Simulation summary

We ran scalar-relativistic PBE0 on a free pair of neutral iron and selenium atoms (lowest electronic state found, relative to the separate atoms) (remark: not checked against measurements) and found that its interaction energy ΔE_int at 1.2 Å is 39.04 eV, its interaction energy ΔE_int at 1.3 Å is 23.82 eV, its interaction energy ΔE_int at 1.4 Å is 13.99 eV, its interaction energy ΔE_int at 1.5 Å is 7.284 eV, its interaction energy ΔE_int at 1.6 Å is 3.030 eV and its interaction energy ΔE_int at 1.8 Å is -1.289 eV. We ran scalar-relativistic ωB97M-V on an isolated pair of neutral Mg and Ta atoms (lowest electronic state found, relative to the separate atoms) (remark: not checked against measurements) and found that its interaction energy ΔE_int at 0.6 Å is 692.1 eV, its interaction energy ΔE_int at 0.7 Å is 400.9 eV and its interaction energy ΔE_int at 0.8 Å is 248.6 eV. When a free pair of neutral sodium and aluminum atoms (lowest electronic state found, relative to the separate atoms) is calculated with scalar-relativistic r2SCAN (remark: not checked against measurements), the interaction energy ΔE_int at 1.4 Å is 8.855 eV, the interaction energy ΔE_int at 1.5 Å is 6.637 eV, the interaction energy ΔE_int at 1.6 Å is 5.002 eV, the interaction energy ΔE_int at 1.8 Å is 2.793 eV, the interaction energy ΔE_int at 2 Å is 1.446 eV and the interaction energy ΔE_int at 2.2 Å is 0.397 eV. We ran scalar-relativistic r2SCAN on a free pair of neutral palladium and thallium atoms (lowest electronic state found, relative to the separate atoms) (remark: not checked against measurements; lacks spin-orbit coupling, which matters here) and found that its interaction energy ΔE_int at 1.8 Å is 6.972 eV, its interaction energy ΔE_int at 2 Å is 0.882 eV, its interaction energy ΔE_int at 2.2 Å is -1.495 eV and its interaction energy ΔE_int at 2.4 Å is -2.260 eV.